DFT results

formula & symmetry & case & functional & remark & result \\
\hline
α-quartz SiO2 & P3221 & Al on Si's site next to S on O's site, in its lowest form at each charge & hybrid DFT (HSE06) & the supercell may bias an open shell's anisotropy; not checked against measurements & hydrostatic strain-induced shift in formation energy for charge state q = 0 at ΔV/V = -1.5% 70 meV; hydrostatic strain-induced shift in formation energy for charge state q = 0 at ΔV/V = +1.5% -66 meV; formation enthalpy change of the defect in charge state 0 with -2% equibiaxial strain in the (001) plane 186 meV; formation enthalpy change of the defect in charge state 0 with +2% equibiaxial strain in the (001) plane -164 meV; formation energy at -1% strain under [100] uniaxial stress relative to the unstrained crystal, charge state 0, energetically most favourable orientation 13 meV; formation energy at +1% strain under [100] uniaxial stress relative to the unstrained crystal, charge state 0, energetically most favourable orientation -72 meV \\
zinc-blende GaP & F-43m & Nb on Ga's site, in its lowest form at each charge & hybrid DFT (HSE06) & not checked against measurements & hydrostatic strain-induced shift in formation energy for charge state q = +1 at ΔV/V = -1.5%, with E$_F$ at the valence band maximum 70 meV; hydrostatic strain-induced shift in formation energy for charge state q = +1 at ΔV/V = +1.5%, with E$_F$ at the valence band maximum -67 meV; change in defect formation energy at -2% biaxial strain in the (001) plane, most favorable orientation, charge state +1, Fermi level at the VBM 118 meV; change in defect formation energy at +2% biaxial strain in the (001) plane, most favorable orientation, charge state +1, Fermi level at the VBM -9 meV; change in defect formation energy at -1% strain under uniaxial stress along [110] for charge state +1, most favorable orientation, Fermi level at the VBM 70 meV; change in defect formation energy at +1% strain under uniaxial stress along [110] for charge state +1, most favorable orientation, Fermi level at the VBM 0 meV \\
HfO$_4$Zr & Pc & Ga-for-Hf substitution complexed with a N-for-O substitution, an ordered alloy, in its lowest form at each charge & hybrid DFT (HSE06) & the supercell may bias an open shell's anisotropy; not checked against measurements & hydrostatic strain-induced shift in formation energy for charge state q = +1 at ΔV/V = -1.5%, with E$_F$ at the valence band maximum 57 meV; hydrostatic strain-induced shift in formation energy for charge state q = +1 at ΔV/V = +1.5%, with E$_F$ at the valence band maximum -80 meV; change in defect formation energy at -2% biaxial strain in the (001) plane for charge state +1, with the Fermi level at the VBM 12 meV; change in defect formation energy at +2% biaxial strain in the (001) plane for charge state +1, with the Fermi level at the VBM -126 meV; ΔE$_f$ (q = +1, E$_F$ = E$_{VBM}$) at -1% strain under uniaxial stress along [100] 0 meV; ΔE$_f$ (q = +1, E$_F$ = E$_{VBM}$) at +1% strain under uniaxial stress along [100] -14 meV \\
zinc-blende GaAs & F-43m & S on As's site next to a vacancy of Ga, in its lowest form at each charge & hybrid DFT (HSE06) & - & hydrostatic strain-induced shift in formation energy for charge state q = -1 at ΔV/V = -1.5%, with E$_F$ at the valence band maximum -114 meV; hydrostatic strain-induced shift in formation energy for charge state q = -1 at ΔV/V = +1.5%, with E$_F$ at the valence band maximum 92 meV; change in defect formation energy at +2% biaxial strain in the (001) plane, most favorable orientation, charge state -1, Fermi level at the VBM -64 meV; change in defect formation energy at -1% strain under uniaxial stress along [110] for charge state -1, most favorable orientation, Fermi level at the VBM -148 meV; change in defect formation energy at +1% strain under uniaxial stress along [110] for charge state -1, most favorable orientation, Fermi level at the VBM -24 meV \\
A-type La$_2$O$_3$ & - & Hf-for-La substitution complexed with a Sr-for-La substitution, in its lowest form at each charge & hybrid DFT (HSE06) & unreliable, as a carrier is only weakly bound; depends on the cell's size; not checked against measurements & hydrostatic strain-induced shift in formation energy for charge state q = -2 at ΔV/V = -1.5%, with E$_F$ at the valence band maximum 70 meV; hydrostatic strain-induced shift in formation energy for charge state q = -2 at ΔV/V = +1.5%, with E$_F$ at the valence band maximum -101 meV; change in defect formation energy at -2% biaxial strain in the (001) plane for charge state -2, with the Fermi level at the VBM -103 meV; change in defect formation energy at +2% biaxial strain in the (001) plane for charge state -2, with the Fermi level at the VBM -294 meV; change in defect formation energy at -1% strain under uniaxial stress along [100] for charge state -2, most favorable orientation, Fermi level at the VBM -77 meV; change in defect formation energy at +1% strain under uniaxial stress along [100] for charge state -2, most favorable orientation, Fermi level at the VBM -47 meV \\